## Y_Hf point defect close to the interface of amorphous HfO2 on amorphous InGaZn4O7, distance to interface 1 = 0.7 Å, in a-HfO2, O coordination number 5
hybrid DFT (HSE06) results
remark: one site in one model; involves a charge at which the stack's own anions bond to each other; this method missed its lab check
effective correlation energy U (charge 0): -0.13 eV

## V-doped 4H-SiC (P6₃mc, 3.0×10²¹ cm⁻³, 6.25% of Si sites substituted), periodic array of neutral dopants, site beside 4 C (quasi-cubic), at the undoped r2SCAN lattice, no spin-orbit coupling
TASK on r2SCAN geometries results
remark: not checked against measurements
share of the conduction band edge on V: 21 %
spin splitting of the conduction band edge (minority minus majority): 0.033 eV

## interstitial oxygen near the interface between HfO2 and Si(001), 0.6 Å into the Si from interface 2, the lower (001) face of Si against HfO2, bonded to 2 Si at charge 0, bonded to 1 Hf + 1 Si at charge -2
TASK results
remark: one site in one model; one charge is only metastable; its rebonding leaves an atom further out short of a bond; its depth differs with its charge; the same calculation in HSE06 missed its lab check
transition level above valence band of Si (0/-2): 1.26 eV

## Al2MgO4 spinel, Pt interstitial defect (Pt_i), under the most favourable growth conditions for the dopant, Δμ_Pt = 0 eV relative to the elemental phase
r2SCAN with HSE06 band edges results
remark: a lower state may be missing; not checked against measurements
formation energy with Fermi level at valence band top (charge +2): 1.82 eV
formation energy with Fermi level at valence band top (charge +1): 4.80 eV
formation energy with Fermi level at valence band top (charge 0): 8.30 eV
formation energy with Fermi level at valence band top (charge -1): 14.69 eV
formation energy with Fermi level in mid gap: 8.30 eV